{"compound": "Nb₆RuIr", "space_group": "Pm3̄", "method": "PET-OMAD-S (machine-learned potential)", "vt (polycrystal) [km s⁻¹]": 2.743, "elastic-constant Debye temperature TD [K]": 358.0}
{"compound": "Mg3CdSe4", "space_group": "Cm", "method": "r2SCAN", "vt (polycrystal) [km s⁻¹]": 2.082, "elastic-constant Debye temperature TD [K]": 232.7}
{"compound": "Cs₅RbAu₂Br₄", "space_group": "C2", "method": "PBEsol", "vt (polycrystal) [km s⁻¹]": 1.102, "elastic-constant Debye temperature TD [K]": 102.9}
{"compound": "Al₃As₂Sb", "space_group": "P3m1", "method": "PBEsol", "vt (polycrystal) [km s⁻¹]": 2.985, "elastic-constant Debye temperature TD [K]": 338.4}